First-principles data

Crystal & System & Functional & Remark & ⁷¹Ga quadrupole coupling C_Q (eQV_zz/h) [MHz] \\
\hline
low-density amorphous InGaZnO4 (5.53 g/cm³) & Ga atom (bonded to 4 O; to 5 O without the defect; 3.08 Å from the defect) at an O vacancy holding one H (charge -1; as H on metal; the missing O was bonded to 2 In and 1 Ga; nearest metals In at 1.4 Å, In at 2.1 Å, Ga at 2.7 Å, Ga at 3.2 Å and Zn at 3.2 Å) & LAK on r2SCAN geometries & such values missed their lab check; a learned potential made the glass; it may ionize in a larger cell; metals trap two of the electrons, and in HSE06 such forms are almost never as stable as charge +1 & 13.6 \\